First-principles data

O vacancy near the amorphous Al2O3/amorphous SiO2 interface, 0.6 Å into the amorphous Al2O3 from interface 1, total charge 0, reaction: the O vacancy + H2 → 2 H on its cations
functional: HISS
remark: one path at one site in one model; not checked against measurements
energy of the initial state with respect to the neutral site plus free H2: 0.70 eV
energy of the transition state with respect to the neutral site plus free H2: 1.55 eV
final-state energy relative to the isolated neutral site and gas-phase H2: -0.49 eV

an O vacancy near the interface of amorphous Al2O3 on amorphous InGa3Zn2O8, 0.3 Å into the amorphous InGa3Zn2O8 from interface 1, total charge 0, reaction: the O vacancy + H2 → 2 H on its cations
functional: RPBE
remark: one path at one site in one model; not checked against measurements
energy of the initial state with respect to the neutral site plus free H2: 0.84 eV
energy of the transition state with respect to the neutral site plus free H2: 2.19 eV

an O vacancy near the interface of amorphous Al2O3 on amorphous InGaZnO4, 2.4 Å into the amorphous InGaZnO4 from interface 1, total charge 0, reaction: the O vacancy + H2 → 2 H on its cations
functional: RPBE
remark: one path at one site in one model; the H2 is bound to the site; may include a change elsewhere in the stack; the start is hardly a minimum; the reactants have a lower arrangement; not checked against measurements
energy of the initial state with respect to the neutral site plus free H2: 1.57 eV

a regular Si-O bond near the interface of amorphous ZrO2 on amorphous SiO2, 1.4 Å into the amorphous SiO2 from interface 1, total charge 0, reaction: Si-O + H2 → Si-H + H-O
functional: r²SCAN+rVV10
remark: one path at one site in one model; not checked against measurements
energy of the initial state with respect to the neutral site plus free H2: -0.12 eV
energy of the transition state with respect to the neutral site plus free H2: 3.83 eV